Calculations on the reaction NH2* + HCOOH → O2CH* + NH3 (surface group's replacement) on NH$_2$/NH-terminated β-Si$_3$N$_4$(10-10) (4.5 NH$_2$ nm⁻², 4.5 NH nm⁻²) (1.32 nm² surface cell) with r²SCAN+rVV10 (remark: not checked against measurements) yield an E$_{ads}$ before reaction (negative = bound) of -0.93 eV, a ΔE$_{rxn}$ from the separated reactants to the separated products of -0.56 eV, a reaction energy from separated reactants to adsorbed products, before desorption of -0.94 eV and a ΔE$_{des}$ of the gaseous product of 0.38 eV. Calculations on the etch step (*O)SiF3 + CF2(g) → SiF3-CF2-*O (CF2 inserting into the Si-O back bond; once the site has reacted with 1 HF) on α-quartz SiO2(0001) with 9.7 F per nm² (1.44 nm² cell) with HSE06-D3(BJ)//r²SCAN+rVV10 with a ωB97M-V cluster correction (remark: not checked against measurements) yield an adsorption energy E$_{ads}$ before reaction (negative = exothermic) of -0.19 eV and a relative energy of the product (separated reactants = 0) of -0.30 eV. Calculations on the reaction SiH2(g) + Cl* → SiH2Cl* (insertion in a surface bond) at a surface Si atom on Si(110) surface with Cl termination (1.25 nm² surface cell) with HSE06-D3(BJ)//r²SCAN+rVV10 with a ωB97M-V cluster correction (remark: not checked against measurements; a structure isn't fully relaxed; includes the strain of a crowded layer) yield an E$_{ads}$ before reaction (negative = bound) of -0.41 eV and a product energy referenced to the separated reactants of -2.40 eV. With r²SCAN+rVV10, we obtain for the ligand transfer F* + AlCl(CH3)2 → Cl* + AlF(CH3)2, which hands Cl to a top Zr atom (originally bonded to 6 F; already with 1 Cl in place of as many F) on β-ZrF$_4$(100) slab (1.54 nm² surface cell) (remark: not checked against measurements) an E$_{ads}$ before reaction (negative = bound) of -1.77 eV, a ΔE$_{rxn}$ (separated reactants → separated products) of 0.41 eV, a reaction energy from the separated reactants to the adsorbed products, before desorption of -1.66 eV, an energy change on desorption of the gaseous product of 2.08 eV and a ΔE$_r$ between separated reactants and separated products, surface in its lowest-lying structure found of 0.27 eV. Calculations on the reaction O-H* + Ta(NtBu)(NEt2)3 → O-Ta(NtBu)(NEt2)2* + HNEt2 (first ligand exchange) on amorphous InGaZnO$_4$ surface bearing 6.9 OH groups per nm² (1.16 nm² surface cell) with RPBE//r²SCAN+rVV10 (remark: not checked against measurements; one patch of a glass that a learned potential made) yield an E$_{ads}$ before reaction (negative = bound) of 1.13 eV, a ΔE$_{rxn}$ from the separated reactants to the separated products of -0.36 eV, an energy of reaction from isolated reactants to isolated products, at the best site identified of -0.60 eV and a reaction energy from separated reactants to adsorbed products, before desorption of 1.55 eV. Calculations on the reaction PH3(g) → PH2* + H* (dissociative adsorption) at the two atoms of one dimer (bare Si and bare Si) on clean Si(001)-2×1, with one C atom in the nearest like top site that isn't bonded to the site (2.36 nm² cell) with RPBE//r²SCAN+rVV10 (remark: not checked against measurements) yield an E$_{ads}$ before reaction (negative = bound) of -0.71 eV and a product energy referenced to the separated reactants of -1.80 eV. Calculations on the reaction PH3(g) → PH2* + H* (dissociative adsorption) at the two atoms of one dimer (bare Ge and bare Ge) on clean Ge0.875Sn0.125(001)-2×1, strained to the lattice of Ge (−1.9%) (2.56 nm² cell) with rev-vdW-DF2//r²SCAN+rVV10 (remark: not checked against measurements; one random arrangement of the alloy) yield an E$_{ads}$ before reaction (negative = bound) of -0.80 eV and a product energy referenced to the separated reactants of -1.15 eV. With rev-vdW-DF2//r²SCAN+rVV10, we obtain for the reaction O-H* + HfCl4 → O-HfCl3* + HCl (first ligand exchange) on amorphous HfO$_2$ surface bearing 6.7 OH groups per nm² (1.19 nm² surface cell) (remark: not checked against measurements; one patch of a glass that a learned potential made) an E$_{ads}$ before reaction (negative = bound) of -2.37 eV, a ΔE$_{rxn}$ from the separated reactants to the separated products of -1.23 eV, a reaction energy from separated reactants to adsorbed products, before desorption of -1.53 eV and a ΔE$_{des}$ of the gaseous product of 0.30 eV. Calculations on the etch step (*Si)2GeCl2 + Cl2(g) → (*Si)GeCl3 + *SiCl (Cl2 breaking the Ge-Si back bond; once the site has reacted with 1 Cl2) on Si$_{0.5}$Ge$_{0.5}$(100)-(2×1) surface, each dimer atom capped by one Cl (four-coordinate germanium site, initial bond distances 2.14 and 2.24 Å to chlorine, 2.37 and 2.46 Å to silicon, 1.22 nm² cell) with HSE06-D3(BJ)//r²SCAN+rVV10 with a ωB97M-V cluster correction (remark: not checked against measurements; includes the strain of a crowded layer; one random arrangement of the alloy) yield an E$_{ads}$ before reaction (negative = bound) of -0.22 eV and an energy of reaction, separated reactants to product of -2.51 eV. Calculations on the reaction N-H* + ZnEt2 → N-ZnEt* + C2H6 (first ligand exchange) on NH$_2$- and H-covered AlN(10-10), each outermost Al bearing one NH$_2$ and each outermost N one H (0.93 nm² surface cell) with ωB97M-V//r²SCAN+rVV10 (remark: not checked against measurements) yield an E$_{ads}$ before reaction (negative = bound) of -0.77 eV, a ΔE$_{rxn}$ from the separated reactants to the separated products of -1.53 eV, an energy of reaction from isolated reactants to isolated products, at the best site identified of -1.60 eV, a reaction energy from separated reactants to adsorbed products, before desorption of -1.84 eV and a ΔE$_{des}$ of the gaseous product of 0.31 eV. With rev-vdW-DF2//r²SCAN+rVV10, we obtain for the etch step HF(g) → F (on 1 Ti) + H (on 1 O) (HF splitting its H-F bond, starting over Ti and O) on fluorinated anatase TiO2(001), with 4.7 terminal F per nm² (1.28 nm² cell) (remark: not checked against measurements) an E$_{ads}$ before reaction (negative = bound) of -0.23 eV and an energy of reaction, separated reactants to product of -0.65 eV. Calculations on the reaction SiCl2(g) + H* → SiHCl2* (insertion in a surface bond) at a surface Si atom on H-covered Si$_{0.75}$Ge$_{0.25}$(001)-(2×1) under −1.0% epitaxial strain, commensurate with Si (2.36 nm² surface cell) with r²SCAN+rVV10 (remark: not checked against measurements; one random arrangement of the alloy) yield an E$_{ads}$ before reaction (negative = bound) of -0.64 eV and a product energy referenced to the separated reactants of -2.02 eV. With RPBE//r²SCAN+rVV10, we obtain for the reaction SnH4(g) → SnH3* + H* (dissociative adsorption) at two bonded surface atoms (bare Ge and bare Ge) on otherwise H-covered Ge(110) (1.36 nm² cell) (remark: not checked against measurements) an E$_{ads}$ before reaction (negative = bound) of 0.11 eV and a product energy referenced to the separated reactants of -1.08 eV. With rev-vdW-DF2//r²SCAN+rVV10, we obtain for the etch step CH3Cl(g) → CH3 (on 2 Cu) + Cl (on 4 Cu) (CH3Cl breaking its C-Cl bond) on Cu (100) surface, no adsorbates (1.01 nm² surface cell) (remark: not checked against measurements) an E$_{ads}$ before reaction (negative = bound) of -0.36 eV and an energy of reaction, separated reactants to product of -1.36 eV.